Simulation summary

Calculations on a short-circuited IrO$_2$(100)/HfO$_2$(001)/IrO$_2$(100) capacitor with O-terminated electrodes and monoclinic P21/c HfO$_2$ (8 cation planes thick, clamped to the polar phase's lattice, twofold axis a along the polar phase's long axis, rutile IrO2 strained to fit the film, abrupt single-domain model, at the wider of its two interfaces) with r2SCAN+rVV10 (remark: not checked against measurements; the electrode is strained by up to 5.1%; an electrode reconstructed; the film reconstructed here) yield a 2D density of Hf(film)···Ir(electrode) close contacts of 14.0 per nm², a shortest contact distance between film Hf and electrode Ir atoms of 2.76 angstrom and a mean separation of film Hf and electrode Ir atoms in contact across the interface of 3.34 angstrom.